Cu(111) (clean surface), surface Cu atom (bonded to 9 Cu, and to Sb of the adsorbate; level with the adsorbate-free surface's top heavy atom; one of 3 alike) beside reacted SbBr3 (split into Sb (on Cu) and 3 × Br (on Cu)), θ = 1.14 nm⁻² by r2SCAN+rVV10 (remark: other products may be lower) -> shortest Cu–Cu bond 2.44 Å, Cu-Cu bond length (max) 2.63 Å, length of the Cu-Sb bond to the adsorbed species 2.49 Å